formula	system	functional	remark	min. Al-Cl bond distance [Å]	largest bond length d(Al–Cl) [Å]	length of the Al-Co bond to the substrate [Å]	Δz above the uppermost heavy atom of the adsorbate-free surface [Å]
clean Si-Co-Si trilayer-terminated CoSi₂(111)	Al atom (in AlCl2; bonded to 2 Cl, and to Co of the surface) of reacted AlMeCl2 (split into AlCl2 (on Co) and CH3 (on Si)), coverage = 0.91/nm2	r2SCAN+rVV10	other products may be lower	2.11	2.13	2.36	1.8